## ScTaGeO in P-6m2
DFT (PBEsol) results
heat of formation: -1.18 eV per atom